Compound, System, Method, Remark, Result
aminated m-HfO2(001) with 3.8 bridging NH2/nm² and 3.8 bridging OH/nm², "O atom (bonded to H and O, and to Hf of the surface) of intact adsorbed H2O2, 0.95 nm⁻² coverage", r2SCAN ΔSCF on r2SCAN+rVV10 geometries, "not checked against measurements; the surface is metastable, as it has a lower form", initial-state O 1s core-level shift vs. O bonded to H and O in gas-phase H2O2 0.48 eV
(0001)-oriented hexagonal La2O3 with a hydroxylated surface carrying 10.0 OH sites per nm², "surface O atom (bonded to H and 2 La, and to Al of the adsorbate; donating an H bond to O; 0.2 Å above the adsorbate-free surface's top heavy atom) beside the adsorbed product of the step O-H* + AlEt3 → O-AlEt2* + C2H6, 0.83 nm⁻² coverage", r2SCAN ΔSCF on r2SCAN+rVV10 geometries, "its lab check passed, but had no case like this; one of several forms of this termination; the surface is metastable, as it has a lower form; the substrate's O line converged slowly; the product may have lower forms", initial-state contribution to the substrate-referenced oxygen 1s binding-energy shift 1.52 eV